Calculated properties

Calculations on a surface Pt atom (bonded to 9 Pt, and to W of the adsorbate; level with the adsorbate-free surface's top heavy atom) beside the adsorbed product of the step W(CO)6 → W(CO)5* + CO* on bare (111)-oriented platinum surface (at a coverage of 0.94/nm²) with r2SCAN+rVV10 (remark: the program warned about the relaxation's electronic state; the product may have lower forms) yield a shortest bond length Pt-Pt of 2.66 Å, a longest bond length Pt-Pt of 3.13 Å and a bond length Pt-W (to the adsorbate) of 2.60 Å.